Relaxed structures from a DFT study of these cases, among others:
- dicarbonyl(cyclopentadienyl)(ethyl)ruthenium adsorbed on a full inhibitor layer of acetic acid (bound by AcOH + OH* → C2H3O2* + H2O; 3.4 per nm²) on amorphous SiO2 with 4.1 OH per nm²
- the reaction O-H* + RuCpEt(CO)2 → O-RuEt(CO)2* + CpH (RuCpEt(CO)2 = dicarbonyl(cyclopentadienyl)(ethyl)ruthenium) at a full inhibitor layer of acetic acid (bound by AcOH + OH* → C2H3O2* + H2O; 3.4 per nm²) on amorphous SiO2 with 4.1 OH per nm²
- the reaction RuCpEt(CO)2 → Ru(C5H5)Et(CO)* + CO (RuCpEt(CO)2 = dicarbonyl(cyclopentadienyl)(ethyl)ruthenium) at a full inhibitor layer of acetic acid (bound by AcOH + OH* → C2H3O2* + H2O; 3.4 per nm²) on amorphous SiO2 with 4.1 OH per nm²
- the reaction [C2H3O2]* + RuCpEt(CO)2 → [C2H3O2]Ru(C5H5)Et(CO)* + CO (RuCpEt(CO)2 = dicarbonyl(cyclopentadienyl)(ethyl)ruthenium) at a full inhibitor layer of acetic acid (bound by AcOH + OH* → C2H3O2* + H2O; 3.4 per nm²) on amorphous SiO2 with 4.1 OH per nm²
- the reaction O-H* + RuCpEt(CO)2 → O-Ru(C5H5)(CO)2* + C2H6 (RuCpEt(CO)2 = dicarbonyl(cyclopentadienyl)(ethyl)ruthenium) at a full inhibitor layer of acetic acid (bound by AcOH + OH* → C2H3O2* + H2O; 3.4 per nm²) on amorphous SiO2 with 4.1 OH per nm²
- dicarbonyl(cyclopentadienyl)(ethyl)ruthenium adsorbed on a full inhibitor layer of acetic acid (bound by AcOH + OH* → C2H3O2* + H2O; 3.4 per nm²), less one molecule per cell, on amorphous SiO2 with 4.1 OH per nm²
- the reaction O-H* + RuCpEt(CO)2 → O-RuEt(CO)2* + CpH (RuCpEt(CO)2 = dicarbonyl(cyclopentadienyl)(ethyl)ruthenium) at a full inhibitor layer of acetic acid (bound by AcOH + OH* → C2H3O2* + H2O; 3.4 per nm²), less one molecule per cell, on amorphous SiO2 with 4.1 OH per nm²
- the reaction O-H* + RuCpEt(CO)2 → O-Ru(C5H5)(CO)2* + C2H6 (RuCpEt(CO)2 = dicarbonyl(cyclopentadienyl)(ethyl)ruthenium) at a full inhibitor layer of acetic acid (bound by AcOH + OH* → C2H3O2* + H2O; 3.4 per nm²), less one molecule per cell, on amorphous SiO2 with 4.1 OH per nm²

They can include metastable forms and reference structures, such as a clean host or a free molecule. Learned potentials proposed many of the starting structures, and made any amorphous part.

A slab (C8H20O64Si29), relaxed in r2SCAN+rVV10 with the first 34 atoms held:
121
Lattice="12.0481 0 0 -0.1842 12.0409 0 0 0 27.5" pbc="T T F"
H 6.495 8.504 6
H 1.397 2.37 6.221
H 5.891 4.253 6.189
H 11.44 11.547 6.235
O 0.269 11.591 6.618
O 0.771 2.226 6.933
O 8.161 3.645 7.092
H 10.633 4.226 7.212
Si 6.606 3.958 7.436
Si 6.571 8.685 7.449
Si 0.771 0.764 7.654
O 7.192 10.182 7.743
H 2.94 4.14 7.884
Si 9.444 3.98 8.027
O 5.941 2.668 8.148
O 7.549 7.546 8.092
O 5.076 8.57 8.086
O 2.237 0.405 8.21
O 6.488 5.182 8.481
O 9.145 0.083 8.704
O 11.695 0.874 8.784
O 9.067 5.368 8.81
O 3.884 10.753 8.875
O 9.703 2.679 8.951
Si 7.654 6.183 8.968
Si 7.948 10.878 9
Si 3.326 0.06 9.347
Si 10.2 1.178 9.301
Si 4.285 9.267 9.312
O 8.806 9.659 9.647
O 2.968 8.441 9.835
O 6.863 11.426 10.101
O 5.329 9.28 10.562
O 2.308 11.819 10.685
Si 3.01 4.296 9.326
O 3.03 5.892 9.449
O 4.47 1.161 9.657
Si 5.353 2.515 9.655
O 4.374 3.742 9.99
O 1.797 3.601 10.145
O 7.313 6.453 10.524
Si 2.862 7.018 10.561
O 6.532 2.63 10.766
O 10.322 1.095 10.905
O 1.41 6.791 11.246
Si 9.198 9.48 11.22
O 11.719 3.278 11.524
O 10.673 10.019 11.52
O 4.138 7.028 11.576
O 9.022 3.179 11.746
Si 1.285 3.311 11.659
O 9.009 7.965 11.738
Si 7.099 11.476 11.713
Si 10.438 2.374 11.909
Si 4.972 8.399 11.917
Si 7.587 2.452 11.974
Si 7.673 7.077 11.964
Si 1.991 0.285 12.135
O 7.892 0.871 12.09
O 8.178 10.363 12.093
O 1.949 1.921 12.206
O 0.308 11.814 12.36
O 6.405 7.947 12.524
O 1.682 4.581 12.626
Si 1.159 6.126 12.704
O 5.862 11.229 12.732
Si 11.382 10.633 12.838
O 3.978 9.23 12.88
O 7.987 5.932 13.052
O 11.675 6.168 13.257
O 2.732 11.595 13.254
O 10.71 1.861 13.397
O 7.036 2.851 13.45
O 0.179 9.373 13.41
O 1.908 7.183 13.701
O 10.334 11.302 13.896
Si 3.341 10.263 13.96
H 5.606 4.769 14.1
H 5.074 6.431 14.296
Si 1.116 8.464 14.366
Si 5.893 11.337 14.373
Si 10.289 0.772 14.51
Si 8.51 5.698 14.56
O 9.09 4.204 14.692
O 6.145 0.837 14.78
Si 7.329 1.926 14.768
C 5.183 5.477 14.815
Si 11.294 6.453 14.823
O 8.728 1.124 14.855
O 9.716 6.737 14.933
O 2.264 9.469 14.887
O 7.167 10.441 14.912
O 4.526 10.72 14.943
H 4.211 5.131 15.157
O 0.079 7.738 15.4
H 9.203 3.88 15.621
O 11.774 5.09 15.596
O 7.373 6.045 15.679
H 9.466 9.642 15.737
O 11.21 0.861 15.816
C 6.094 5.653 15.986
O 7.038 2.812 16.118
H 11.427 1.721 16.212
C 7.586 10.514 16.214
H 8.294 8.536 16.429
C 8.688 9.553 16.495
C 11.663 4.546 16.834
O 11.902 3.378 16.988
O 7.084 11.276 16.999
O 5.787 5.526 17.136
C 7.763 3 17.239
O 8.919 3.37 17.188
H 9.09 9.732 17.488
H 10.241 5.868 17.688
C 11.243 5.492 17.911
H 11.918 6.35 17.941
H 6.657 1.701 18.468
C 6.996 2.739 18.48
H 6.112 3.378 18.479
H 11.228 4.981 18.868
H 7.611 2.934 19.353

A slab (C17H30O66RuSi29), relaxed in r2SCAN+rVV10 with the first 34 atoms held:
143
Lattice="12.0481 0 0 -0.1842 12.0409 0 0 0 30" pbc="T T F"
H 6.495 8.504 6
H 1.397 2.37 6.221
H 5.891 4.253 6.189
H 11.44 11.547 6.235
O 0.269 11.591 6.618
O 0.771 2.226 6.933
O 8.161 3.645 7.092
H 10.633 4.226 7.212
Si 6.606 3.958 7.436
Si 6.571 8.685 7.449
Si 0.771 0.764 7.654
O 7.192 10.182 7.744
H 2.94 4.14 7.884
Si 9.444 3.98 8.027
O 5.941 2.668 8.148
O 7.549 7.546 8.092
O 5.076 8.57 8.086
O 2.237 0.405 8.21
O 6.488 5.182 8.481
O 9.145 0.083 8.704
O 11.695 0.874 8.784
O 9.067 5.368 8.81
O 3.884 10.753 8.875
O 9.703 2.679 8.951
Si 7.654 6.183 8.968
Si 7.948 10.878 9.001
Si 3.326 0.06 9.346
Si 10.2 1.178 9.301
Si 4.285 9.267 9.312
O 8.806 9.659 9.647
O 2.968 8.441 9.835
O 6.863 11.426 10.101
O 5.329 9.28 10.562
O 2.308 11.819 10.685
Si 3.001 4.301 9.333
O 2.98 5.895 9.486
O 4.467 1.169 9.664
Si 5.356 2.523 9.661
O 4.375 3.755 9.983
O 1.8 3.592 10.16
O 7.296 6.468 10.515
Si 2.839 7.03 10.595
O 6.53 2.655 10.782
O 10.337 1.094 10.901
Si 9.203 9.477 11.216
O 1.414 6.802 11.345
O 10.69 9.996 11.484
O 11.736 3.275 11.563
O 4.13 7.041 11.594
O 9.051 3.175 11.745
Si 1.3 3.317 11.679
O 9.003 7.963 11.735
Si 7.114 11.484 11.711
Si 10.458 2.352 11.933
Si 4.972 8.408 11.92
Si 7.609 2.465 11.975
Si 7.659 7.085 11.956
Si 1.99 0.297 12.121
O 7.901 0.882 12.059
O 8.193 10.371 12.093
O 1.975 1.929 12.227
O 0.306 11.837 12.316
O 6.403 7.964 12.529
O 1.729 4.568 12.66
O 5.884 11.253 12.747
Si 1.201 6.109 12.806
Si 11.421 10.617 12.787
O 3.983 9.256 12.879
O 7.943 5.919 13.026
O 0.312 9.38 13.273
O 2.73 11.626 13.256
O 10.739 1.801 13.399
O 11.752 6.062 13.449
O 7.101 2.848 13.473
O 1.945 7.185 13.791
Si 3.352 10.294 13.947
O 10.394 11.234 13.878
H 5.593 4.76 14.141
Si 1.147 8.513 14.35
Si 5.912 11.372 14.385
Si 10.355 0.709 14.543
Si 8.559 5.72 14.502
H 5.113 6.421 14.452
O 9.28 4.288 14.578
O 6.168 0.867 14.817
O 8.751 1.008 14.785
H 2.131 1.549 14.806
Si 7.415 1.896 14.77
O 9.668 6.885 14.809
C 5.225 5.438 14.914
Si 11.247 6.58 14.916
O 2.279 9.524 14.901
O 7.154 10.442 14.944
O 4.526 10.772 14.936
H 4.265 5.094 15.29
O 0.025 7.917 15.364
H 9.451 3.924 15.482
O 7.456 5.956 15.685
H 9.511 9.788 15.808
O 11.157 0.894 15.854
C 2.199 1.643 15.878
C 6.205 5.523 16.038
O 7.273 2.792 16.132
O 11.587 5.448 16.058
C 7.567 10.524 16.243
H 1.103 3.569 16.283
H 5.117 8.594 16.35
H 8.379 8.577 16.378
C 8.706 9.609 16.524
H 3.132 11.853 16.479
C 1.652 2.719 16.653
C 2.811 0.725 16.752
O 7.035 11.263 17.034
O 9.232 3.369 17.052
C 8.101 2.955 17.191
O 5.974 5.291 17.19
Ru 0.589 0.824 17.28
C 11.421 5.519 17.424
C 4.91 8.409 17.408
H 9.407 6.225 17.501
H 4.366 7.466 17.482
H 3.161 9.683 17.52
H 9.053 9.755 17.543
H 10.631 7.498 17.57
C 0.224 11.035 17.576
O 0.182 9.906 17.791
C 10.387 6.487 17.905
H 5.869 8.264 17.913
H 4.675 10.496 17.948
C 1.938 2.451 18.014
C 4.122 9.557 18.023
C 2.62 1.197 18.093
O 0.035 4.815 18.128
H 7.189 1.547 18.456
C 7.463 2.605 18.483
C 11.374 1.187 18.602
H 6.544 3.184 18.582
H 1.642 3.076 18.84
H 2.996 0.727 18.987
H 10.355 6.461 18.99
H 3.918 9.369 19.079
H 8.143 2.803 19.306
O 10.649 1.438 19.453

A slab (C15H24O66RuSi29), relaxed in r2SCAN+rVV10 with the first 34 atoms held:
135
Lattice="12.0481 0 0 -0.1842 12.0409 0 0 0 30" pbc="T T F"
H 6.495 8.504 6
H 1.397 2.37 6.221
H 5.891 4.253 6.189
H 11.44 11.547 6.235
O 0.269 11.591 6.618
O 0.771 2.226 6.933
O 8.161 3.645 7.092
H 10.633 4.226 7.212
Si 6.606 3.958 7.436
Si 6.571 8.685 7.449
Si 0.771 0.764 7.654
O 7.192 10.182 7.744
H 2.94 4.14 7.884
Si 9.444 3.98 8.027
O 5.941 2.668 8.148
O 7.549 7.546 8.092
O 5.076 8.57 8.086
O 2.237 0.405 8.21
O 6.488 5.182 8.481
O 9.145 0.083 8.704
O 11.695 0.874 8.784
O 9.067 5.368 8.81
O 3.884 10.753 8.875
O 9.703 2.679 8.951
Si 7.654 6.183 8.968
Si 7.948 10.878 9.001
Si 3.326 0.06 9.346
Si 10.2 1.178 9.301
Si 4.285 9.267 9.312
O 8.806 9.659 9.647
O 2.968 8.441 9.835
O 6.863 11.426 10.101
O 5.329 9.28 10.562
O 2.308 11.819 10.685
Si 3.003 4.299 9.332
O 2.988 5.894 9.48
O 4.467 1.167 9.663
Si 5.357 2.521 9.661
O 4.376 3.753 9.984
O 1.801 3.592 10.159
O 7.297 6.467 10.515
Si 2.843 7.028 10.589
O 6.529 2.647 10.784
O 10.334 1.092 10.9
Si 9.198 9.478 11.219
O 1.413 6.8 11.328
O 10.679 10.008 11.496
O 11.736 3.27 11.56
O 4.131 7.039 11.591
O 9.047 3.173 11.741
Si 1.299 3.314 11.678
O 9.005 7.962 11.736
Si 7.107 11.482 11.713
Si 10.454 2.352 11.93
Si 4.973 8.406 11.919
Si 7.609 2.459 11.976
Si 7.662 7.083 11.955
Si 1.988 0.296 12.121
O 7.902 0.876 12.067
O 8.18 10.363 12.095
O 1.977 1.928 12.227
O 0.302 11.842 12.32
O 6.404 7.96 12.527
O 1.724 4.57 12.655
O 5.874 11.257 12.748
Si 1.192 6.11 12.787
Si 11.416 10.626 12.797
O 3.986 9.25 12.883
O 7.946 5.915 13.023
O 0.304 9.386 13.278
O 2.726 11.614 13.25
O 10.726 1.806 13.398
O 11.735 6.077 13.408
O 7.101 2.842 13.474
O 1.935 7.183 13.777
O 10.398 11.244 13.898
Si 3.35 10.287 13.952
H 5.623 4.71 14.106
H 5.146 6.386 14.32
Si 1.139 8.507 14.345
Si 5.904 11.369 14.387
Si 8.553 5.702 14.501
Si 10.361 0.724 14.555
O 9.269 4.267 14.575
O 6.172 0.862 14.822
O 8.757 1.021 14.817
Si 7.413 1.897 14.777
C 5.231 5.425 14.832
O 9.666 6.859 14.822
Si 11.248 6.562 14.893
O 2.276 9.513 14.902
O 7.152 10.438 14.932
O 4.518 10.771 14.944
H 2.371 1.101 15.024
H 4.253 5.108 15.184
O 0.02 7.9 15.354
H 9.446 3.906 15.477
O 7.442 5.933 15.678
O 11.197 0.946 15.841
H 9.501 9.785 15.805
O 11.628 5.401 15.99
C 6.162 5.559 15.993
C 2.317 1.279 16.084
O 7.241 2.804 16.133
H 1.315 3.296 16.226
C 7.548 10.501 16.238
H 8.38 8.56 16.359
C 8.695 9.594 16.516
C 1.776 2.452 16.715
H 3.036 11.477 16.941
O 6.994 11.215 17.035
C 2.766 0.403 17.095
O 9.203 3.363 17.059
O 5.868 5.41 17.144
C 8.058 2.987 17.195
Ru 0.522 0.667 17.346
C 11.496 5.424 17.358
H 9.48 6.107 17.506
H 9.035 9.73 17.538
H 10.691 7.39 17.596
C 0.036 10.89 17.579
O -0.058 9.764 17.8
C 10.466 6.364 17.898
O 0.136 4.703 18.021
C 1.901 2.288 18.11
C 2.473 1 18.364
H 7.077 1.665 18.503
C 7.39 2.712 18.491
C 11.269 1.059 18.626
H 6.492 3.329 18.556
H 1.562 2.999 18.847
H 10.458 6.298 18.982
H 2.718 0.588 19.33
H 8.066 2.917 19.315
O 10.528 1.321 19.46

A slab (C8H20O64Si29), relaxed in r2SCAN+rVV10 with the first 34 atoms held:
121
Lattice="12.0481 0 0 -0.1842 12.0409 0 0 0 27.5" pbc="T T F"
H 6.495 8.504 6
H 1.397 2.37 6.221
H 5.891 4.253 6.189
H 11.44 11.547 6.235
O 0.269 11.591 6.618
O 0.771 2.226 6.933
O 8.161 3.645 7.092
H 10.633 4.226 7.212
Si 6.606 3.958 7.436
Si 6.571 8.685 7.449
Si 0.771 0.764 7.654
O 7.192 10.182 7.743
H 2.94 4.14 7.884
Si 9.444 3.98 8.027
O 5.941 2.668 8.148
O 7.549 7.546 8.092
O 5.076 8.57 8.086
O 2.237 0.405 8.21
O 6.488 5.182 8.481
O 9.145 0.083 8.704
O 11.695 0.874 8.784
O 9.067 5.368 8.81
O 3.884 10.753 8.875
O 9.703 2.679 8.951
Si 7.654 6.183 8.968
Si 7.948 10.878 9
Si 3.326 0.06 9.347
Si 10.2 1.178 9.301
Si 4.285 9.267 9.312
O 8.806 9.659 9.647
O 2.968 8.441 9.835
O 6.863 11.426 10.101
O 5.329 9.28 10.562
O 2.308 11.819 10.685
Si 3.01 4.297 9.326
O 3.03 5.894 9.447
O 4.469 1.162 9.657
Si 5.353 2.515 9.655
O 4.374 3.743 9.99
O 1.796 3.604 10.147
O 7.314 6.455 10.522
Si 2.862 7.018 10.561
O 6.532 2.631 10.766
O 10.321 1.096 10.905
O 1.411 6.79 11.247
Si 9.199 9.482 11.219
O 11.719 3.276 11.524
O 10.673 10.024 11.519
O 4.139 7.026 11.575
O 9.02 3.179 11.747
Si 1.285 3.312 11.66
O 9.013 7.966 11.736
Si 7.098 11.476 11.713
Si 10.437 2.374 11.91
Si 4.975 8.396 11.917
Si 7.585 2.453 11.976
Si 7.676 7.078 11.962
Si 1.992 0.285 12.135
O 7.889 0.871 12.091
O 8.179 10.364 12.093
O 1.952 1.922 12.204
O 0.309 11.817 12.362
O 6.407 7.945 12.523
O 1.68 4.581 12.628
Si 1.157 6.127 12.705
O 5.861 11.226 12.731
Si 11.381 10.637 12.839
O 3.979 9.227 12.881
O 7.998 5.928 13.043
O 11.674 6.169 13.258
O 2.734 11.594 13.252
O 10.709 1.863 13.399
O 0.176 9.375 13.411
O 7.033 2.853 13.45
O 1.907 7.185 13.701
O 10.331 11.306 13.895
H 5.632 4.942 13.981
Si 3.342 10.262 13.959
H 4.895 6.476 14.418
Si 1.114 8.466 14.366
Si 5.893 11.336 14.372
Si 10.286 0.775 14.512
Si 8.505 5.706 14.558
O 9.076 4.21 14.709
O 6.143 0.836 14.776
Si 7.324 1.928 14.769
C 5.158 5.486 14.799
Si 11.292 6.456 14.824
O 8.725 1.129 14.856
O 9.713 6.743 14.932
O 2.263 9.471 14.886
O 7.167 10.439 14.909
O 4.527 10.718 14.943
H 4.253 4.978 15.122
O 0.077 7.741 15.4
H 9.179 3.893 15.642
O 11.769 5.093 15.6
O 7.351 6.074 15.653
H 9.461 9.624 15.72
O 11.206 0.861 15.819
C 6.082 5.655 15.962
O 7.025 2.809 16.119
H 11.417 1.722 16.217
C 7.59 10.51 16.21
H 8.29 8.529 16.431
C 8.69 9.544 16.487
C 11.648 4.549 16.837
O 11.878 3.38 16.991
O 7.093 11.272 16.997
O 5.783 5.511 17.112
C 7.737 3.01 17.246
O 8.889 3.392 17.204
H 9.103 9.728 17.474
H 10.233 5.881 17.689
C 11.233 5.498 17.914
H 11.913 6.351 17.946
H 6.044 3.335 18.45
H 6.677 1.689 18.487
C 6.961 2.744 18.48
H 11.212 4.985 18.87
H 7.549 2.99 19.358

A slab (C17H30O66RuSi29), relaxed in r2SCAN+rVV10 with the first 34 atoms held:
143
Lattice="12.0481 0 0 -0.1842 12.0409 0 0 0 30" pbc="T T F"
H 6.495 8.504 6
H 1.397 2.37 6.221
H 5.891 4.253 6.189
H 11.44 11.547 6.235
O 0.269 11.591 6.618
O 0.771 2.226 6.933
O 8.161 3.645 7.092
H 10.633 4.226 7.212
Si 6.606 3.958 7.436
Si 6.571 8.685 7.449
Si 0.771 0.764 7.654
O 7.192 10.182 7.744
H 2.94 4.14 7.884
Si 9.444 3.98 8.027
O 5.941 2.668 8.148
O 7.549 7.546 8.092
O 5.076 8.57 8.086
O 2.237 0.405 8.21
O 6.488 5.182 8.481
O 9.145 0.083 8.704
O 11.695 0.874 8.784
O 9.067 5.368 8.81
O 3.884 10.753 8.875
O 9.703 2.679 8.951
Si 7.654 6.183 8.968
Si 7.948 10.878 9.001
Si 3.326 0.06 9.346
Si 10.2 1.178 9.301
Si 4.285 9.267 9.312
O 8.806 9.659 9.647
O 2.968 8.441 9.835
O 6.863 11.426 10.101
O 5.329 9.28 10.562
O 2.308 11.819 10.685
Si 3.009 4.299 9.325
O 3.015 5.895 9.462
O 4.468 1.163 9.657
Si 5.352 2.517 9.655
O 4.374 3.747 9.988
O 1.792 3.601 10.131
O 7.307 6.462 10.516
Si 2.848 7.023 10.571
O 6.533 2.632 10.761
O 10.325 1.1 10.904
Si 9.187 9.498 11.229
O 1.394 6.796 11.265
O 11.719 3.289 11.51
Si 1.285 3.309 11.644
O 4.124 7.033 11.588
O 10.642 10.064 11.567
O 9.024 3.187 11.736
O 9.016 7.974 11.733
Si 7.088 11.49 11.714
Si 10.441 2.38 11.909
Si 7.68 7.086 11.947
Si 4.974 8.397 11.921
Si 7.592 2.458 11.967
Si 1.988 0.286 12.131
O 7.899 0.878 12.084
O 8.141 10.353 12.099
O 1.949 1.92 12.178
O 0.304 11.83 12.368
O 6.406 7.932 12.523
O 1.697 4.576 12.615
Si 1.158 6.11 12.718
O 5.843 11.275 12.73
O 3.991 9.242 12.881
Si 11.358 10.682 12.885
O 8.011 5.918 13.006
O 11.691 6.081 13.333
O 2.721 11.594 13.256
O 10.72 1.89 13.395
O 7.034 2.867 13.437
O 0.153 9.4 13.435
H 5.5 5.2 13.699
O 1.884 7.189 13.709
Si 3.348 10.267 13.96
O 10.359 11.371 13.968
Si 1.103 8.482 14.364
Si 5.884 11.368 14.372
Si 8.502 5.678 14.518
H 4.105 5.987 14.494
Si 10.332 0.869 14.595
O 9.123 4.203 14.676
C 5.073 5.517 14.651
O 6.151 0.859 14.809
Si 7.33 1.955 14.763
O 8.729 1.18 14.871
Si 11.272 6.466 14.859
O 9.689 6.737 14.919
O 2.271 9.461 14.881
O 7.154 10.454 14.885
O 4.517 10.756 14.945
O 2.545 2.618 14.965
H 4.961 4.611 15.252
C 5.988 6.463 15.353
O 0.062 7.757 15.405
O 7.268 5.967 15.55
H 9.241 3.868 15.594
C 1.77 2.285 15.749
H 9.39 9.474 15.711
O 11.691 5.166 15.807
O 5.696 7.536 15.794
H 1.177 11.625 15.84
O 11.151 1.115 15.899
O 6.942 2.88 16.082
H 8.1 8.398 16.237
C 7.546 10.422 16.188
C 8.57 9.365 16.422
C 1.198 11.858 16.907
O 7.089 11.168 17.017
H 3.533 0.079 17.094
Ru 0.662 1.764 17.098
C 11.426 4.908 17.094
C 7.57 3.299 17.175
O 8.768 3.515 17.209
H 2.799 10.473 17.345
H 8.931 9.412 17.446
H 0.398 11.278 17.382
H 9.794 6.202 17.517
C 2.54 11.522 17.52
H 10.208 11.512 17.488
O 11.69 3.824 17.569
H 11.376 6.925 17.795
C 10.8 6.004 17.897
H 5.931 4.293 18.061
C 2.018 2.281 18.22
H 10.253 2.055 18.284
C 6.645 3.509 18.324
H 6.065 2.603 18.503
C 10.152 11.836 18.534
H 2.537 11.685 18.6
C 10.789 1.208 18.685
H 9.093 11.73 18.804
O 2.899 2.62 18.887
H 10.736 5.702 18.938
H 7.201 3.799 19.211
C 11.066 11.076 19.437
C 11.818 1.241 19.585
H 11.043 10.002 19.556
H 0.207 2.135 20.008
C -0.127 11.926 20.038
H 0.661 11.665 20.731

A slab (C12H24O66RuSi29), relaxed in r2SCAN+rVV10 with the first 34 atoms held:
132
Lattice="12.0481 0 0 -0.1842 12.0409 0 0 0 30" pbc="T T F"
H 6.495 8.504 6
H 1.397 2.37 6.221
H 5.891 4.253 6.189
H 11.44 11.547 6.235
O 0.269 11.591 6.618
O 0.771 2.226 6.933
O 8.161 3.645 7.092
H 10.633 4.226 7.212
Si 6.606 3.958 7.436
Si 6.571 8.685 7.449
Si 0.771 0.764 7.654
O 7.192 10.182 7.744
H 2.94 4.14 7.884
Si 9.444 3.98 8.027
O 5.941 2.668 8.148
O 7.549 7.546 8.092
O 5.076 8.57 8.086
O 2.237 0.405 8.21
O 6.488 5.182 8.481
O 9.145 0.083 8.704
O 11.695 0.874 8.784
O 9.067 5.368 8.81
O 3.884 10.753 8.875
O 9.703 2.679 8.951
Si 7.654 6.183 8.968
Si 7.948 10.878 9.001
Si 3.326 0.06 9.346
Si 10.2 1.178 9.301
Si 4.285 9.267 9.312
O 8.806 9.659 9.647
O 2.968 8.441 9.835
O 6.863 11.426 10.101
O 5.329 9.28 10.562
O 2.308 11.819 10.685
Si 3.01 4.299 9.325
O 3.024 5.895 9.451
O 4.468 1.163 9.657
Si 5.352 2.516 9.655
O 4.374 3.745 9.989
O 1.795 3.608 10.142
O 7.311 6.46 10.517
Si 2.855 7.02 10.564
O 6.533 2.633 10.761
O 10.321 1.098 10.905
Si 9.188 9.497 11.228
O 1.401 6.786 11.252
O 11.719 3.28 11.516
O 4.131 7.027 11.58
O 10.645 10.064 11.561
O 9.022 3.185 11.74
Si 1.284 3.309 11.653
O 9.017 7.974 11.734
Si 7.086 11.487 11.714
Si 10.437 2.377 11.911
Si 4.975 8.394 11.918
Si 7.587 2.459 11.971
Si 7.681 7.084 11.95
Si 1.989 0.286 12.132
O 7.889 0.878 12.09
O 8.149 10.358 12.098
O 1.953 1.922 12.194
O 0.301 11.839 12.365
O 6.408 7.934 12.522
O 1.682 4.575 12.63
Si 1.151 6.115 12.708
O 5.84 11.256 12.723
O 3.982 9.233 12.872
Si 11.361 10.684 12.876
O 8.009 5.919 13.014
O 11.674 6.119 13.294
O 2.715 11.586 13.256
O 10.708 1.887 13.401
O 7.031 2.873 13.44
O 0.16 9.407 13.429
H 5.495 5.25 13.706
O 1.882 7.189 13.699
Si 3.347 10.258 13.955
O 10.361 11.37 13.965
Si 1.103 8.481 14.358
Si 5.883 11.356 14.366
Si 8.488 5.695 14.535
H 4.096 6.009 14.519
Si 10.296 0.859 14.583
O 9.095 4.219 14.723
C 5.071 5.552 14.666
O 6.131 0.855 14.779
Si 7.306 1.952 14.763
Si 11.266 6.479 14.83
O 8.706 1.168 14.871
O 9.686 6.75 14.918
O 2.272 9.456 14.878
O 7.166 10.465 14.883
O 4.518 10.741 14.939
O 2.989 2.336 15.049
H 4.978 4.639 15.258
C 5.981 6.507 15.366
O 0.058 7.76 15.394
H 9.166 3.882 15.649
O 7.262 6.017 15.563
C 2.093 2.097 15.74
O 11.719 5.157 15.725
H 9.423 9.618 15.73
O 5.683 7.579 15.803
O 11.117 1.13 15.901
H 0.897 11.356 15.898
O 6.93 2.854 16.094
C 7.534 10.479 16.199
H 8.227 8.506 16.386
C 8.635 9.515 16.476
Ru 0.73 1.723 16.836
H 3.216 11.734 16.942
C 1.044 11.756 16.904
C 11.43 4.794 16.978
O 6.995 11.197 17.001
C 7.571 3.2 17.212
O 8.753 3.484 17.228
O 11.696 3.674 17.36
H 9.808 6.079 17.473
H 9.022 9.674 17.478
H 2.474 10.238 17.47
C 2.368 11.327 17.495
H 0.196 11.407 17.515
C 10.796 5.819 17.86
H 11.397 6.73 17.861
C 1.93 2.177 18.154
H 5.842 3.904 18.206
C 6.677 3.229 18.402
H 2.466 11.643 18.536
H 6.25 2.235 18.552
H 10.693 5.423 18.865
O 2.677 2.476 18.98
H 7.224 3.548 19.282
